With r2SCAN+rVV10, we obtain for hydroxylated β-Ga2O3(010) (initially 5.8 terminal and 5.8 bridging OH/nm²) with 11.6 OH/nm² replaced by F (1.37 nm^2 surface supercell) (remark: a rebuilt layer, which a real surface needn't reach; from a provisional projection) an ICOHP(F-Ga), mean for added F bonded to 2 Ga of -4.79 eV and a mean F-Ga bond order (ICOBI) for added F bonded to 2 Ga of 0.40.